crystal  symmetry  case  method  remark  result
monoclinic HfO₂  P2₁/c, monoclinic  nearest-neighbor Nᵢ–Hᵢ pair, total spin moment of 1 μB in the -1 charge state and 0 μB in the -2 charge state, with a metastable structure in the -2 charge state  r²SCAN  one charge is never the lowest (negative U); the same atoms are lower as another defect; such energies were too low in their lab check  classical (Franck-Condon) emission energy for radiative electron capture at charge -1 0.83 eV; vertical electron photoionization energy of the defect in charge state -2 3.84 eV
the hcp Ru(0001) / one sheet of graphene / CsCl-type NiAl(110) junction  -  listed from the bottom up, matched at 15:18:8 surface cells, strained by up to 2.6%, each crystal's close-packed rows turned from the last one's by 18° then 19°, taking the sheet's zigzag rows  LAK + Landauer transport  the same calculation in r2SCAN missed its lab check on sharp joins of pure metals; an idealized interface; a lower structure may exist  specific resistance (resistance × area) 7.37 fΩ m²; mean electron reflectance for upward incidence from the lower Ru 92.8 %; averaged electron reflection probability from the overlying NiAl side 88.0 %; Landauer conductance per unit cross-sectional area 0.1228 ×10¹⁵ S/m²
reaction Ti(N(CH3)2)3Cp(NH)* + H* → Ti(N(CH3)2)2Cp(NH)* + HN(CH3)2* on N/Ti-terminated TiN(100)  -  -  r2SCAN+rVV10//rev-vdW-DF2  the same calculation in rev-vdW-DF2 missed its lab check; a lower path, on which other bonds change too, may exist  activation energy relative to the separately adsorbed reactants 0.70 eV
2H-MoS₂  -  nearest-neighbor V(S)–N(S) pair, 2H phase, experimental lattice constants, charge state +1, C_3v symmetry  HSE06  the structure may be metastable in r2SCAN  average N–Mo bond length over 3 bonds to the defect N 1.923 Å
gas-phase reaction Ru(EtCp)(dmpd) + NH3 → Ru(EtCp)(NH2) + Hdmpd  -  dmpd: 2,4-dimethylpentadienyl  PBE0-D3(BJ)  -  size of the imaginary frequency along the reaction coordinate at the transition state 956 cm^-1; transition-state N-H bond length (bond being broken) 1.439 Å; transition-state Ru-C bond length (bond being broken) 3.445 Å; d_TS(C-H), forming bond 1.274 Å; d_TS(Ru-N), forming bond 2.068 Å
hydrogenated a-Si containing 10 atomic percent hydrogen (represented by H₁₂Si₁₀₈)  -  one HCl molecule, one simulation cell's bottleneck, ring of 11 Si atoms, centered 1.25 Å from the closest atom of the pristine glass, closest contact H···H = 1.99 Å  PBE0-D3(BJ) on r2SCAN+rVV10 geometries  not checked against measurements; a learned potential made the glass; for the intact gas, which may also react with the glass  permeation energy barrier ΔE_perm (top of the easiest pathway through the glass, with the free gas as zero) 2.59 eV; diffusion barrier (highest point on the lowest-barrier path through the glass, relative to the lowest-energy site) 2.41 eV
gaseous CHF2CHF2⁻  -  doublet, in loosely held pieces, anion of: 1,1,2,2-tetrafluoroethane  ωB97X-D3(BJ)  the ion is at best metastable  zero-point energy correction 1.051 eV; lowest normal-mode frequency (harmonic) 41 cm^-1; harmonic wavenumber of the highest-frequency mode 3138 cm^-1
B1-phase GaN with Ca occupying 25% and Zr occupying 25% of cation sites  -  cell and ions relaxed to zero stress, single Ga₂₄Ca₁₂Zr₁₂N₄₈ SQS cell  r2SCAN+rVV10  this method missed its lab check  energy relative to the wurtzite phase 132.8 meV per formula unit
CH3OH adsorbed on Mo(110) precovered with 2.3 (Cp) per nm²  -  1.75 nm² cell  rev-vdW-DF2  this method missed its lab check on clean surfaces; the clean surface's cell may differ in width  adsorption energy relative to that on the clean surface (positive = destabilized) 0.10 eV
In-Ga-Zn oxide (amorphous, 5:1:3 metal atomic ratio)  -  O atom (bonded to 2 In and 2 Zn at 1.95 to 2.40 Å), pristine structure from quench run 4  LAK on r2SCAN geometries  such values missed their lab check; a learned potential made the glass  ¹⁷O NMR quadrupolar coupling parameter C_Q 2.44 MHz
Y-doped wurtzite GaN with Y on 50% of cation sites  -  cell and ions relaxed to zero stress, single Ga₂₄Y₂₄N₄₈ SQS cell  r2SCAN+rVV10  not checked against measurements  kt² 20.2 %
the gas-phase dissociative ionization e⁻ + BiOF → BiO + F⁺ + 2 e⁻  -  -  ωB97M-V//ωB97X-D3(BJ)  not checked against measurements  0 K thermochemical limit for the reaction 21.33 eV
BN  F-43m  As on B's site, charge +2, no free-carrier scattering, 1e20 defects/cm³  PBEsol (partly with r2SCAN force constants) + T-matrix and Boltzmann transport  the same calculation in r2SCAN missed its lab check on dopants that give free carriers; from a small supercell, whose images affect the defect strongly  lattice thermal conductivity at room temperature with defect scattering from the mass difference only 362 W/m·K
gaseous GeMe⁺  -  singlet, cation of: methylgermanium  ωB97X-D3(BJ)  -  zero-point energy correction 0.927 eV; lowest normal-mode frequency (harmonic) 532 cm^-1; harmonic wavenumber of the highest-frequency mode 3107 cm^-1
pristine (0001) facet of α-phase Al₂O₃  -  surface O atom (bonded to 3 Al, and to Hf of the adsorbate; 0.2 Å below the adsorbate-free surface's top heavy atom; one of 2 alike) beside the adsorbed product of the step HfCl4 → HfCl3* + Cl*, 0.73 nm⁻² coverage  r2SCAN on r2SCAN+rVV10 geometries  the product may have lower forms  initial-state Bader charge of O (no core hole) -1.57 e; Q_Bader of O (final state, incl. core-hole charge) -0.93 e; full span of initial-state O 1s XPS shifts within the set of like atoms (highest − lowest) 0.21 eV
dissociation of adsorbed HCO into adsorbed CH and O on O-precovered Ir(111) (7.8 O atoms per nm²)  -  simulation cell of 1.03 nm² in the surface plane  optB88-vdW//rev-vdW-DF2  not checked against measurements  reaction energy for separately adsorbed reactants and products 0.95 eV